Simulation summary

Calculations on the (11-20) face of rhombohedral Ni2CuAl4 (space group R3m, no. 160) (slab thickness = 6.9 Å) with LDA yield a computed band gap of 0.00 eV.
Calculations on monoclinic SrAgBiSe3 (space group P21/m, no. 11) with rev-vdW-DF2 yield a computed band gap of 0.70 eV.
With HSEsol, we obtain for orthorhombic LaRu2GeN (space group Cmcm, no. 63) a computed band gap of 0.00 eV.
Calculations on the (110) face of monoclinic Y6AsN2S2 (space group C2/m, no. 12) (slab thickness = 10.6 Å) with r²SCAN yield a computed band gap of 0.00 eV.
With HSE06, we obtain for cubic NiAlGe (space group F-43m, no. 216) a computed band gap of 0.00 eV.
With HSE06, we obtain for the (100) face of tetragonal V8W (space group I4/mmm, no. 139) (slab thickness = 8.9 Å) a computed band gap of 0.00 eV.
Calculations on the (101) face of tetragonal scheelite BiVO4 (space group I41/a, no. 88) (slab thickness = 4.7 Å) with r²SCAN yield a computed band gap of 3.49 eV.
Calculations on orthorhombic ordered Mg0.6Zn0.4 (space group Immm, no. 71) with HSE06 yield a computed band gap of 0.00 eV.
Calculations on the (100) surface of LaPtAuAl2 (space group P4/nmm) (8.7 Å film) with MS-B86bl yield a computed band gap of 0.00 eV.
Calculations on cubic Cr12Co3Ru (space group Fm-3, no. 202) with r²SCAN yield a computed band gap of 0.00 eV.
Calculations on cubic NbRhCuIn (space group F-43m, no. 216) with HISS yield a computed band gap of 0.28 eV.
Calculations on a film, in (110) orientation, of ScPt (approx. thickness 14 Å, Ni instead of the outermost Pt) with PBEsol yield a computed band gap of 0.00 eV.
Calculations on monoclinic CuHg2BSe4 (space group C2, no. 5) with HSE06 yield a computed band gap of 0.73 eV.
Calculations on the (100) surface of BaPdSiGe2 (space group I4mm) (9.0 Å film) with HSE06 yield a computed band gap of 0.00 eV.
Calculations on Y4Sb3Bi (space group Pm-3m) with HSE06 yield a computed band gap of 0.00 eV.
Calculations on La3Zn2 (space group I4/mmm) with LDA yield a computed band gap of 0.00 eV.
Calculations on tetragonal ordered Sr0.5Ca0.5ZrO3 (space group I-42m, no. 121) with HSE06 yield a computed band gap of 5.39 eV.
With r²SCAN, we obtain for the (11-20) face of hexagonal ordered W0.75Mo0.25C (space group P-6m2, no. 187) (slab thickness = 4.3 Å) a computed band gap of 0.00 eV.
Calculations on the (001) face of monoclinic Sc3Hf2N4 (space group C2/m, no. 12) (slab thickness = 13.4 Å) with PBEsol yield a computed band gap of 0.00 eV.
With PBEsol+SOC, we obtain for monoclinic MoVPtWSe8 (space group P2, no. 3) a computed band gap of 0.00 eV.
Calculations on cubic CoMg4 (space group Pm-3m, no. 221) with HSE06 yield a computed band gap of 0.00 eV.
Calculations on the (100) face of orthorhombic AgPS (space group Pnma, no. 62) (slab thickness = 5.9 Å) with r²SCAN (remark: doubtful: the gap is so narrow that the bands may be crossed or inverted) yield a computed band gap of 0.12 eV.
Calculations on a film, in (110) orientation, of Ti2NbRu3 (slab thickness ca. 9 Å, Miller indices {110} referred to the underlying cubic lattice) with r²SCAN yield a computed band gap of 0.00 eV.
With HISS, we obtain for the (110) face of tetragonal NbIr8 (space group I4/mmm, no. 139) (slab thickness = 11.6 Å) a computed band gap of 0.00 eV.